Simulation summary

compound	case	method	remark	+1/0 CTL referenced to the 4H-SiC VBM [eV]
interstitial H near the interface of nitrided SiO2 on the polar faces of 4H-SiC	4.9 Å into the 4H-SiC from interface 1, the Si face, (0001), of 4H-SiC against nitrided SiO2, bonded to 1 C + 1 Si at charge +1, bonded to 2 Si at charge -1	HISS	one site in one model; a metastable level in HSE06; the same calculation in HSE06 missed its lab check	3.18